compound	case	functional	result
transition state of the gas-phase protolysis Ru(CH3)Cp(CO)2 + HI → Ru(CH3)I(CO)2 + CpH	along the singlet reaction coordinate	ωB97X-D3(BJ)	magnitude of the imaginary frequency 406 cm-1; total Hirshfeld charge on the first reactant's atoms 0.51 e
transition state for the gas-phase silylation reaction InF3 + SiHCl3 → In(SiCl3)F2 + HF	along the singlet reaction coordinate	ωB97X-D3(BJ)	magnitude of the imaginary frequency 443 cm-1; In-Cl distance (additional bond between the two reactants) 2.57 Å; In-Cl Mayer bond order (additional bond between the two reactants) 0.38; total Hirshfeld charge on the first reactant's atoms -0.10 e
transition state in the aqueous cleavage of the Hf-O bond of Hf(OH)3-OAl(OH)2(H2O) (a cluster model of doped or mixed HfO2) by OH⁻	3 further explicit waters, etchant at 1 mol/L, hydrolysis; at this point: Hf-O breaks	B3LYP-D4/C-PCM	magnitude of the imaginary frequency 83 cm-1
the transition state of the gas-phase ligand exchange Ir(acac)(cod) + TiCl4 → Ir(cod)Cl + Ti(acac)Cl3	singlet path, step 1 of 2; acac: acetylacetonate, cod: 1,5-cyclooctadiene	ωB97X-D3(BJ)	magnitude of the imaginary frequency 19 cm-1; total Hirshfeld charge on the first reactant's atoms 0.20 e
the transition state of the gas-phase protolysis WO(OH)Cl3 + H2O → WO(OH)2Cl2 + HCl	singlet path	ωB97X-D3(BJ)	magnitude of the imaginary frequency 581 cm-1; total Hirshfeld charge on the first reactant's atoms -0.03 e
third TS of the aqueous ZrF3-OZr(OH)3 + H3PO4 reaction (Zr-O bond-breaking pathway, cluster model of ZrO2)	3 further explicit waters, etchant at 1 mol/L, a path on which the metal first binds the new group; at this point: Zr-O forms	B3LYP-D4/C-PCM	magnitude of the imaginary frequency 134 cm-1; Zr-O distance (forming bond) 2.984 Å
W(NH2)2Br3 + NH3 → W(NH2)3Br2 + HBr TS (protolysis, gas phase)	doublet reaction channel	ωB97X-D3(BJ)	magnitude of the imaginary frequency 519 cm-1; total Hirshfeld charge on the first reactant's atoms -0.08 e; net spin population on the first reactant's atoms 0.97
transition state of the gas-phase reaction Hf(MeCp)2(CH3)2 + Si(OH)(CH3)(OSiH3)2 → Hf(OSi(CH3)(OSiH3)2)(MeCp)(CH3)2 + MeCpH	singlet path; second reactant: a molecular model of a silanol beside a methyl; surface modeled: a low-k organosilicate; MeCpH: 1-methylcyclopentadiene	ωB97X-D3(BJ)	magnitude of the imaginary frequency 1251 cm-1; total Hirshfeld charge on the first reactant's atoms 0.07 e
second TS of H2SO4-promoted hydrolytic Si–N bond scission in aqueous SiF3-NHSiH3 (a molecular model of silicon nitride)	3 further explicit waters, etchant at 1 mol/L, its parts already together, associative path; at this point: H transfer	B3LYP-D4/C-PCM	magnitude of the imaginary frequency 688 cm-1
aqueous OH⁻ cleavage transition state of the Zr-O bond in the Zr(OH)2F-OZr(OH)3 cluster model of ZrO2	3 further explicit waters, etchant at 1 mol/L, hydrolysis; at this point: Zr-O breaks	B3LYP-D4/C-PCM	magnitude of the imaginary frequency 91 cm-1
HfCl2F2 + HF → HfClF3 + HCl TS (protolysis, gas phase)	along the singlet reaction coordinate	ωB97X-D3(BJ)	magnitude of the imaginary frequency 456 cm-1; total Hirshfeld charge on the first reactant's atoms 0.04 e
transition state of the gas-phase silylation Sc(Me-amd)3 + SiH4 → Sc(Me-amd)2(SiH3) + HMe-amd	singlet path; HMe-amd: N,N'-dimethylacetamidine, Me-amd: N,N'-dimethylacetamidinate	ωB97X-D3(BJ)	magnitude of the imaginary frequency 1154 cm-1; Sc-H distance (additional bond between the two reactants) 2.16 Å; Sc-H Mayer bond order (additional bond between the two reactants) 0.15; total Hirshfeld charge on the first reactant's atoms 0.16 e
TiBr3F + HF → TiBr2F2 + HBr TS (protolysis, gas phase)	along the singlet reaction coordinate	ωB97X-D3(BJ)	magnitude of the imaginary frequency 629 cm-1; total Hirshfeld charge on the first reactant's atoms 0.03 e
the transition state of the gas-phase ligand exchange IrCl3 + SiH2Cl2 → IrHCl2 + SiHCl3	triplet path, step 2 of 2	ωB97X-D3(BJ)	magnitude of the imaginary frequency 105 cm-1; Ir-Si distance (additional bond between the two reactants) 2.41 Å; Ir-Si Mayer bond order (additional bond between the two reactants) 0.73; total Hirshfeld charge on the first reactant's atoms -0.04 e; net spin population on the first reactant's atoms 2.02
transition state of the gas-phase abstraction Pt(MeCp)(CH3)3 + CF3 → Pt(MeCp)(CH2)(CH3)2 + CHF3	doublet reaction channel	ωB97X-D3(BJ)	magnitude of the imaginary frequency 1533 cm-1; total Hirshfeld charge on the first reactant's atoms 0.08 e; net spin population on the first reactant's atoms 0.49
W(OH)Cl4 + H2O → W(OH)2Cl3 + HCl TS (protolysis, gas phase)	doublet reaction channel	ωB97X-D3(BJ)	magnitude of the imaginary frequency 577 cm-1; total Hirshfeld charge on the first reactant's atoms -0.04 e; net spin population on the first reactant's atoms 0.99